Calculated properties

According to HSE06, Bi in place of Si at the interface of PtSi(110) on Si(111) (1.3×10¹⁴ per cm²) (remark: an idealized interface; the same calculation in r2SCAN failed its lab check) has a ΔE vs. main interface site (Si site, Si interior) of 1.50 eV, an energy difference ΔE (substitutional site in the 3rd Si atomic plane minus main interfacial site) of 1.09 eV, a ΔE vs. main interface site (Si site, PtSi atomic layer 1) of 0.00 eV and an energy at the Si site in bulk PtSi relative to the main interface site of 2.07 eV.

At the r2SCAN level, In_Si substitutional impurity at the Ti5Si3(0001)∥Si(111) interface (at a coverage of 1.95 × 10¹⁴ atoms cm⁻²) (remark: another sort of site lies lower; the contact is strongly strained; an idealized interface; this method failed its lab check) shows a ΔE vs. main interface site (Si site, Si interior) of 1.58 eV, an E(Si site, 6th atomic layer of Si) − E(main interface site) of 1.50 eV, an energy difference ΔE (substitutional site in the 3rd Si atomic plane minus main interfacial site) of 1.03 eV, an energy for Si-site substitution in the second atomic layer of Si with respect to the main interfacial site of 0.00 eV, an energy on the substitutional site in the first atomic layer of Si relative to the main interface site of 0.44 eV and an energy at the Si site in bulk Ti5Si3 relative to the main interface site of 1.84 eV.

At the r2SCAN level, Fe_Ga or Fe_In at the In0.25Ga0.75N/GaN(0001) interface (at a coverage of 2.85 × 10¹⁴ atoms cm⁻²) (remark: a nearly equal site gives another shift) shows an energy at the Ga site in bulk GaN relative to the main interface site of 0.07 eV, a relative energy for Ga-site substitution in the 5th GaN atomic layer (main interface site taken as zero) of 0.07 eV, an energy on the Ga site in the third GaN atomic layer relative to the main interface site of 0.06 eV, a ΔE vs. main interface site (Ga site, GaN atomic layer 1) of 0.05 eV, an energy for In-site substitution in the second In0.25Ga0.75N atomic layer with respect to the main interfacial site of 0.06 eV and an energy for Ga-site substitution in the second In0.25Ga0.75N atomic layer with respect to the main interfacial site of 0.00 eV.

According to r2SCAN, La_Ge or La_Si at the SiO2/Si0.75Ge0.25(001) interface (at a coverage of 1.66 × 10¹⁴ atoms cm⁻²) (remark: energies inside the insulator are largely the cost of charging the slab; a lone dopant may differ; an idealized interface; this method failed its lab check) has an energy at the Ge site in bulk Si0.75Ge0.25 relative to the main interface site of 1.37 eV, an energy at the Si site in bulk Si0.75Ge0.25 relative to the main interface site of 1.37 eV, a substitutional impurity energy on the germanium site in the sixth atomic plane of Si0.75Ge0.25, referenced to the principal interface site of 1.37 eV, an energy on the Ge site in the third Si0.75Ge0.25 atomic layer relative to the main interface site of 1.08 eV, a ΔE vs. main interface site (Si site, Si0.75Ge0.25 atomic layer 1) of 0.00 eV and a ΔE(X_Si, interface) vs. main interface site of 0.07 eV.

According to r2SCAN, Bi_Ge or Bi_Si at the Ge/Si(110) interface (at a coverage of 1.59 × 10¹⁴ atoms cm⁻²) has an energy for Ge-site substitution in the second atomic layer of Ge with respect to the main interfacial site of 0.00 eV and a ΔE vs. main interface site (Ge site, Ge interior) of -0.02 eV.

According to r2SCAN, sodium interstitial defect at the interface of SiO2 with silicon (110), abrupt model (at a coverage of 1.59 × 10¹⁴ atoms cm⁻²) (remark: energies inside the insulator are largely the cost of charging the slab; a lone dopant may differ; an idealized interface; this method failed its lab check) has an interstitial energy in the silicon interior with respect to the main interface site of 2.55 eV, an energy of an interstitial at the interface relative to the main interface site of 0.00 eV, a ΔE(X_O, interface) vs. main interface site of -0.04 eV and an E_rel of an interstitial in the SiO2 interior vs. the main interface site of 1.05 eV.

According to HSE06, B substituting for Ge or Si at the Si0.5Ge0.5/Si(111) heterointerface (at a coverage of 1.95 × 10¹⁴ atoms cm⁻²) (remark: the alloy is an ordered stand-in) has a ΔE vs. main interface site (Si site, Si interior) of 0.29 eV, a ΔE vs. main interface site (Si site, Si0.5Ge0.5 atomic layer 1) of 0.00 eV, an energy for Si-site substitution in the second Si0.5Ge0.5 atomic layer with respect to the main interfacial site of 0.00 eV and an energy at the Si site in bulk Si0.5Ge0.5 relative to the main interface site of -0.07 eV.

According to r2SCAN, tellurium replacing germanium or silicon at the interface of C49-TiSi2(010) on Si0.5Ge0.5(001) (at a coverage of 1.62 × 10¹⁴ atoms cm⁻²) (remark: a lone dopant may differ; an idealized interface; this method failed its lab check) has an energy at the Si site in bulk Si0.5Ge0.5 relative to the main interface site of 2.75 eV, an energy at the Ge site in bulk Si0.5Ge0.5 relative to the main interface site of 2.78 eV, a substitutional impurity energy on the silicon site in the sixth atomic plane of Si0.5Ge0.5, referenced to the principal interface site of 2.73 eV, an energy on the Si site in the third Si0.5Ge0.5 atomic layer relative to the main interface site of 1.74 eV, a ΔE vs. main interface site (Si site, Si0.5Ge0.5 atomic layer 1) of 0.99 eV and a substitutional site energy on the Si site in the first atomic layer of C49-TiSi2, relative to the main interface site of 0.00 eV.